DFT results

Q: What does r2SCAN give for D03 triiron aluminide (remark: without LO-TO splitting)?
A: The highest zone-center phonon is 354 cm-1.

Q: What does LDA give for HgPbF6 (space group R-3, #148) (remark: doubtful: it relaxed to a cell whose proportions differ from the given one's by over 8%)?
A: The calculated band gap is 1.31 eV.

Task: estimate the HSE06 result for Sn2CGe (space group P63mc, #186).
Answer: elastic constant C33 187.2 GPa, elastic constant C44 40.43 GPa, Poisson's ratio (Hill average) 0.263, Vickers hardness (empirical estimate) 6.717 GPa, longitudinal speed of sound in a polycrystal 4.752 km/s and transverse speed of sound in a polycrystal 2.695 km/s

Q: What does PBEsol give for Mg2SeTe (space group R-3m, #166) (remark: without LO-TO splitting)?
A: The highest zone-center phonon is 303 cm-1.

Q: What does PBEsol give for Mo2GaC (space group C2/m) (remark: doubtful: it relaxed to a cell whose proportions differ from the given one's by over 8%; without LO-TO splitting)?
A: The highest zone-center phonon is 631 cm-1.

Q: What does HSE06 give for BeCN2 (space group I-42d, #122) (pressurized to 3 GPa)?
A: The calculated band gap is 5.72 eV.

Task: estimate the PBEsol result for Ga7NP3As3 (space group R3m, #160).
Answer: elastic constant C44 41.39 GPa, Poisson's ratio (Hill average) 0.279, Vickers hardness (empirical estimate) 6.376 GPa, longitudinal speed of sound in a polycrystal 5.312 km/s, transverse speed of sound in a polycrystal 2.939 km/s and elastic Debye temperature 359.8 K

Task: estimate the Stillinger-Weber (force field) result for Hg3SSe2 (space group Cmc21, #36) (remark: without LO-TO splitting).
Answer: highest zone-center phonon 338 cm-1

Task: estimate the r²SCAN+D3(BJ) result for SbGaSO6 (space group P312).
Answer: lowest optical phonon at the zone centre (negative if imaginary) -114.7 cm⁻¹, mean electronic relative permittivity 5.361 and long-wavelength refractive index (mean over directions) 2.315

Q: What does r²SCAN+D3(BJ)-ATM give for Sc6Pd3LiAg2 (space group Immm, #71)?
A: The volume is 18.5 Å³/atom.

Q: What does mBEEF give for KCaI2Br (space group Cmcm)?
A: The energy of mixing from KCaBr3 and KCaI3 in the Cmcm structure is -2.873 meV/atom.

Q: What does rev-vdW-DF2 give for PdSnTe4 (space group C2/m)?
A: The density of states within about 0.2 eV of the Fermi level is 0.355 states/eV per atom, the shear modulus (Hill average) is 13.94 GPa, the Young's modulus (Hill average) is 37.51 GPa and the Poisson's ratio (Hill average) is 0.346.

Task: estimate the PBEsol result for BaSiTeO6 (space group P-6c2, #188).
Answer: formation energy -2.20 eV/atom

Task: estimate the r²SCAN+rVV10+SOC result for PbSb2S4 (space group R-3m, #166).
Answer: volume 24.8 Å³/atom

Task: estimate the HSE06 result for Sr2MgAl3 (space group Cm).
Answer: calculated band gap 0.00 eV

Q: What does HSE06+BSE give for Sr3ZnO4 (space group Cmmm, #65)?
A: The refractive index at 589 nm with excitons is 2.163.